Simulation summary

formula & case & functional & remark & core-level Mo 3d5/2 binding energy (from the Fermi level, calibrated to one measured line) [eV] & core-level Mo 3d5/2 binding-energy shift (relative to the substrate's own line) [eV] \\
\hline
pristine Mo(110) & surface Mo atom (bonded to 10 Mo, and to O of the adsorbate; 0.1 Å above the adsorbate-free surface's top heavy atom; one of 3 alike) beside intact adsorbed Si(nPr)(OMe)3, θ = 0.65 nm⁻² & PBEsol ΔSCF on r2SCAN+rVV10 geometries & its lab check passed, but had no case like this; at best metastable, as a reacted form is lower & 227.80 & -0.10 \\